First-principles data

Q: What does HSE give for an orthorhombic BaAl₂Si₃O₄N₄(130) slab (Cmc2₁, orthorhombic) (AlON₂-terminated, with Si beneath, from the bulk band edges)?
A: The E_vac − E_CBM is 1.7 eV.

Task: estimate the HSE result for triclinic CuAsO₂ (P1̄, triclinic).
Answer: calculated single-layer band gap 3.24 eV

Task: estimate the HSE result for a random alloy of Lu0.75Bi0.25VO4 (I41/a).
Answer: calculated band gap 3.7 eV

Q: What does r2SCAN+rVV10 give for a monoclinic Ge₅Te₆(101̄) slab (C2/m, monoclinic) (Ge₅Te₆-terminated, with Ge₅Te₆ beneath)?
A: The tensile surface stress τ averaged over in-plane directions is 0.5 N/m.

Q: What does r²SCAN give for a (101̄0) slab of hexagonal yttrium scandate (YScO₃) (P6₃cm, hexagonal) (O-terminated, with YScO, O and YScO₃ beneath)?
A: The surface formation energy is 1.4 J m⁻².

Q: What does r2SCAN+rVV10 give for a neutral Te vacancy defect (v_Te) in tetragonal In₂TeSe₂ (I4₁md, tetragonal) (under tellurium-rich conditions)?
A: The formation energy before relaxation is 2.32 eV and the change in total magnetization is 0.0 Bohr magnetons.

Task: estimate the r2SCAN+rVV10 result for a tetragonal BaGaAlSe₄(110) slab (P4/nbm, tetragonal) (terminated by half a plane of Ba, with Se beneath).
Answer: Δz of surface Ba (positive away from the slab center) -0.49 Å

Task: estimate the r²SCAN result for a tetragonal Zr₂NbZn(001) slab (P4/mmm, tetragonal) (Zn-terminated, with Zr beneath).
Answer: workfunction 4.4 eV

Q: What does r2SCAN with HSE06 band edges give for a Si vacancy defect (v_Si) in monoclinic Ba₃Ca₂Si₂N₆ (C2/c, monoclinic)?
A: The ε(-2/-4) − Ev is 2.14 eV and the Ec − ε(-2/-4) is 0.49 eV.

Task: estimate the r2SCAN+rVV10 result for a tetragonal Hg₂Cd₂ZnTe₅(100) slab (I4̄m2, tetragonal) (Hg₂Cd₂ZnTe₅-terminated, with Hg₂Cd₂ZnTe₅ beneath).
Answer: Δz of surface Zn (positive away from the slab center) -0.64 Å and Δz of surface Hg (positive away from the slab center) -0.56 Å

Task: estimate the r2SCAN+rVV10 with HSE06 band edges result for F vacancy in C22H8F8 (P-1) (site 2i at 0.49 0.99 0.35).
Answer: number of unpaired electrons (q = 0) 1 and number of unpaired electrons (q = -1) 0.00

Q: What does r2SCAN+rVV10 with HSE06 band edges give for Te on Cd's site in CdZnTe2 (Cm) (site 2a at 0 0 0) (remark: further charges may be stable)?
A: The ε(+2/+1) − Ev is 0.07 eV, the Ec − ε(+2/+1) is 1.77 eV, the ε(+1/0) − Ev is 0.34 eV, the Ec − ε(+1/0) is 1.50 eV, the ε(0/-2) − Ev is 1.27 eV and the Ec − ε(0/-2) is 0.57 eV.